Calculated properties

LaNiAs in I41md, #109; r²SCAN; density: 7.344 g/cm³; mean distance to the nearest neighbour: 2.629 Å; lattice constant a: 4.145 Å; lattice constant c: 14.35 Å; mean distance from the Ni site to its 3 nearest neighbours: 2.392 Å
BeCd3SeTe3 in Pmm2, #25; MS-PBEl; volume: 30 Å³/atom
K2InScS4 in P-3m1, #164; HSE; calculated smallest direct gap: 3.263 eV; shear modulus (Hill average): 29.13 GPa; Young's modulus (Hill average): 73.31 GPa; elastic constant C11: 96.44 GPa; elastic constant C12: 35.95 GPa; elastic constant C13: 25.05 GPa
Cd2Mg3ZnS6 in P1; r²SCAN (remark: without LO-TO splitting); highest zone-center phonon frequency: 360 cm-1
antiperovskite Ca3SnO; LDA (remark: without LO-TO splitting); highest zone-center phonon frequency: 314 cm-1
Rb2AuCuSe2 in C2/m; GGA-PBEsol; mean electron effective mass: 0.32 m_e
Co2RuSi2 in I4/mmm, #139, +2% biaxial strain in the (001) plane; PET-OMat-S (machine-learned potential) (remark: without LO-TO splitting); highest zone-center phonon frequency: 520 cm-1
WRh in Pmma; PBEsol+SOC; volume: 14 Å³/atom